Calculated properties

| formula | case | theory | remark | r(Na_attacked–O_leaving) [Å] | r(Na_attacked–H_mol) for the molecule's attacking atom [Å] | distance of the transferred hydrogen from the incoming molecule's attacking hydrogen [Å] | O(leaving)–H(transferred) distance [Å] |
|---|---|---|---|---|---|---|---|
| glassy Na2Si2O5 | reaction Na-O + H2 → Na-H + H-O of one molecule with one Na-O bond, at one 2.23 Å bond picked as typical, with the attacked Na bonded to 5 O, and the leaving O to 1 Si and 3 Na at angles of 97°, 97° and 134° to the bond, with the molecule beside it, before it reacts | r²SCAN+rVV10 | a learned potential made the glass | 2.22 | 2.52 | 0.76 | 3.12 |